crystal; system; method; remark; result
A-type La2O3; substitutional yttrium on the lanthanum site, charge +1, spin 1/2, about C1 symmetry, nucleus: Y with 7 O at 2.19 to 2.92 Å, part of the defect, 2.92 Å from the atom with the most spin; HSE06 hybrid DFT; -; "atomic spin population (Voronoi partitioning) -0.004 electrons; l = 0 projected spin population in the atom's PAW sphere -0.001 electrons; spin-up minus spin-down p occupation in the atom's PAW sphere -0.002 electrons; d contribution to the site's PAW-sphere spin magnetisation -0.004 electrons; f-orbital spin population in the atom's PAW sphere 0.001 electrons"
zinc cluster (n = 5) on a bare ZrN(100) substrate; lowest form found, unreacted with the surface; DFT (PBEsol); "the same calculation in r2SCAN+rVV10 missed its lab check; a larger cell may hold a lower, longer shape"; "energy per atom to break the cluster up completely into isolated adatoms on the surface 0.36 eV; adatom detachment energy (one atom, final state an isolated adatom) 0.50 eV; ΔE per atom relative to bulk metal 0.52 eV; energy released per atom on forming the adsorbed cluster from free gas-phase atoms (positive if exothermic) 1.06 eV; E_3 + E_2 − EN (adsorbed clusters, N the total number of atoms) 0.86 eV"
initially bare Al(111), then modified (added O: 3.6 per nm²); recoil ejection of O from the surface, kick along the outward normal to the O atom, which has 3 O-Al bonds to the surface and is outermost, 0.83 nm² cell at 0 K; r2SCAN molecular dynamics; "this method missed its lab check on differences between elements' cohesive energies; from the kinematics of one elastic head-on hit from behind, so not a sputtering threshold"; "min. He ion impact energy for threshold recoil 14.1 eV; min. Ne ion impact energy for threshold recoil 9.18 eV; min. Ar ion impact energy for threshold recoil 11.1 eV; min. Kr ion impact energy for threshold recoil 16.8 eV; min. Xe ion impact energy for threshold recoil 23.4 eV; electron energy at which the maximum energy transfer T_max equals the threshold recoil energy 62.2 keV"
bare (111)-oriented Ir; "band of the rock of CH3 bonded to C (mixed with the twist of CH2 bonded to C and Ir; the highest in wavenumber of 3 such; 2 modes per cell) at the reacting site after the step ZnEt* → Zn* + Et* (earlier: ZnEt2 dissociates at its bond to Et), 1.0 nm² cell"; r2SCAN+rVV10; "noisy force constants; the product may have lower forms"; band composition (share of the assigned motion) 44 %